DFT results

| Compound | Space group | Functional | Theoretical absorption onset energy minus bandgap [eV] | Photon energy hν at the 10 per micron onset of direct absorption [eV] | α$_{dir}$(589 nm) [per μm] | η$_{max}$ of an ideal 0.5 μm thick solar cell (direct transitions only) [%] |
|---|---|---|---|---|---|---|
| Ba4Np3S10 | I4/mmm | r²SCAN+rVV10 shifted to the HSE06 gap | 0.15 | 2.93 | 0.00 | 11.1 |